Calculated properties

tetragonal Sr2CaGeO in P4/mmm by r2SCAN meta-GGA => sunlight absorbed by an opaque piece 64 %, daylight through a 10 nm film 41 %, width of hyperbolic range 0.00 eV, mean interband ε2 from 800 to 2500 nm 7.4
Rb2KAlP2 in Ibam by r2SCAN+rVV10 => shear modulus 13.6 GPa, Young's modulus 33.8 GPa, Poisson ratio 0.24, density 2.78 g/cm³, hydrostatic bulk modulus 21.2 GPa, universal anisotropy index 0.50
monoclinic C6H6N4O4 in Cc by r2SCAN+rVV10 => electron density of states mass 5.8 m_e, effective density of conduction states at 300 K 3.5e+20 per cm³, distance to the next conduction band 0.00 eV, hole mass 6.7 m_e, hole density of states mass 12 m_e, effective density of valence states at 300 K 9.8e+20 per cm³
TaMn5Al4 in P4/mmm by r2SCAN meta-GGA => net moment 0.00 μB/atom
hilgardite-1A (Ca2B5O9Cl·H2O) by r2SCAN + spin-orbit coupling => valence spin splitting 1 meV, conduction spin splitting 0.00 meV
rock-salt CsBr by r2SCAN+rVV10 => energy of formation -2.02 eV/atom; vs observed: CsBr (Pm-3m): formation enthalpy -97.7 kcal/mol (298 K)
monoclinic ordered K0.5Na1.5AuBi in Pm by r2SCAN shifted to the HSE06 gap + spin-orbit coupling => refractive index at long wavelengths 4.00, electronic permittivity 16.0, refractive index at 589 nm 3.36, birefringence at long wavelengths 1.972, birefringence at 589 nm 0.854, onset of direct absorption at 1 per μm 0.72 eV
monoclinic La2PdZn2 in C2/m by r2SCAN meta-GGA => reflectance (450 nm) 52 %, reflectance (550 nm) 60 %, reflectance (633 nm) 62 %, reflectance (650 nm) 63 %
orthorhombic Mg3Ru in Pmmn by r2SCAN meta-GGA => elastic constant (C44) 16.9 GPa, elastic constant (C55) 52.1 GPa, elastic constant (C66) 34.6 GPa
cubic Fr2RbCeCl6 in Fm-3m by r2SCAN+U => energy of formation -2.42 eV/atom
tetragonal La3AgIn2 in P4/mmm by r2SCAN meta-GGA => bulk modulus 51 GPa
AlPO4-11 in Ima2 by r2SCAN meta-GGA => electron mass (along c) 0.59 m_e, electron mass (along b) 0.63 m_e, electron mass (along a) 0.66 m_e
Ca2Mg4Zn in R-3m by r2SCAN meta-GGA => field gradient Vzz (Ca) 0.76 ×10²¹ V/m², field gradient's asymmetry (Ca) 0.00, quadrupole coupling size (Ca) 0.752 MHz, highest NQR line (Ca) 0.161 MHz, field gradient Vzz (Zn) -0.28 ×10²¹ V/m², field gradient's asymmetry (Zn) 0.00
tetragonal KHgI in P4/nmm by r2SCAN+rVV10 shifted to the HSE06 gap => refractive index at 589 nm (across c) 2.67, refractive index at 589 nm (along c) 2.32
La2Co2Te in P63/mmc by r2SCAN meta-GGA => field gradient Vzz (La) -9.35 ×10²¹ V/m², field gradient's asymmetry (La) 0.00, quadrupole coupling size (La) 46.6 MHz, highest NQR line (La) 9.98 MHz, field gradient Vzz (Co) 2.71 ×10²¹ V/m², field gradient's asymmetry (Co) 0.00
orthorhombic La2NiPtSi4 in Amm2 by r2SCAN meta-GGA => interband ε2 (3 eV) 9.6, interband ε2 (5 eV) 9.8
triclinic BiAs2S4 in P1 by r2SCAN shifted to the HSE06 gap + spin-orbit coupling => computed onset above band gap 0.18 eV, onset of direct absorption at 10 per μm 1.94 eV, direct absorption at 589 nm 14 per μm, efficiency of an ideal solar cell 0.5 μm thick by direct absorption 26.7 %
tetragonal Ni4RhPt5 in P4/mmm by r2SCAN meta-GGA => reflectance (450 nm) 65 %, reflectance (550 nm) 68 %, reflectance (633 nm) 72 %, reflectance (650 nm) 73 %
NaAgF4 in I4/mcm by r2SCAN meta-GGA => distance to the next valence band 0.07 eV
La2Rh3AgSb4 in P-4m2, 121Sb Mössbauer spectrum by r2SCAN meta-GGA => mean isomer shift against InSb 1.61 mm/s
orthorhombic La2RhAgZn4 in Amm2 by r2SCAN meta-GGA => field gradient Vzz (Rh) 16.8 ×10²¹ V/m², field gradient's asymmetry (Rh) 0.17, field gradient Vzz (Ag) 14.3 ×10²¹ V/m², field gradient's asymmetry (Ag) 0.01
Hf3Zr3CuSb2 in P-62m by r2SCAN meta-GGA => field gradient Vzz (Hf) 7.39 ×10²¹ V/m², field gradient's asymmetry (Hf) 0.33, quadrupole coupling size (Hf) 602 MHz, highest NQR line (Hf) 128 MHz, field gradient Vzz (Zr) -6.10 ×10²¹ V/m², field gradient's asymmetry (Zr) 0.83
LaZn3Ga in I4mm by r2SCAN meta-GGA => mean Bader charge (La) 1.49 e, mean Bader charge (Zn) -0.30 e, mean Bader charge (Ga) -0.59 e
orthorhombic YRh5Si2 in Immm by r2SCAN meta-GGA => resistivity times mean free path along worst axis 15.8 ×10⁻¹⁶ Ω m²
tetragonal IrPd4Al5 in P4/mmm by r2SCAN meta-GGA => width of hyperbolic range 0.00 eV, mean interband ε2 from 800 to 2500 nm 21
rhombohedral BaAgSb in R3m by r2SCAN+rVV10 => electron density of states mass 1.8 m_e, effective density of conduction states at 300 K 6e+19 per cm³, distance to the next conduction band 0.44 eV, hole mass 0.26 m_e, hole density of states mass 0.55 m_e, effective density of valence states at 300 K 1e+19 per cm³
trigonal NaTlPuCl6 in P-31c by r2SCAN+U => field gradient Vzz (Na) 0.167 ×10²¹ V/m², field gradient's asymmetry (Na) 0.59, quadrupole coupling size (Na) 0.420 MHz, highest NQR line (Na) 0.222 MHz, field gradient Vzz (Tl) -0.96 ×10²¹ V/m², field gradient's asymmetry (Tl) 0.74
tetragonal ErZn12 in I4/mmm by r2SCAN meta-GGA => mean interband ε2 from 800 to 2500 nm 44
CaAg6Zn6 in Immm by r2SCAN meta-GGA => mean Bader charge (Ca) 1.42 e, mean Bader charge (Ag) -0.31 e, mean Bader charge (Zn) 0.07 e
La5Mg4Al in P4/mmm by r2SCAN meta-GGA => mean Bader charge (La) 0.75 e, mean Bader charge (Mg) -0.58 e, mean Bader charge (Al) -1.43 e
CaZn2F6 in P-31m by r2SCAN meta-GGA => gap slope with pressure 27.9 meV/GPa, computed gap slope with log volume -2.29 eV, computed least direct gap slope with log volume -2.89 eV, hydrostatic bulk modulus 82.1 GPa
tetragonal Sr2ScPt4Sn3 in P-4m2 by r2SCAN meta-GGA => nearest neighbours (Pt–Sn) 2.64 Å, nearest neighbours (Sc–Pt) 2.73 Å, nearest neighbours (Sr–Sn) 3.47 Å